Computed values

Compound & Space group & Theory & Result \\
\hline
RuGaO3 & P2/c, monoclinic & DFT-r2SCAN & formation energy with respect to competing phases 116 meV per atom \\
Pt3TiSc2 & Immm, orthorhombic & DFT-r2SCAN & volume per atom 18 Å³ per atom \\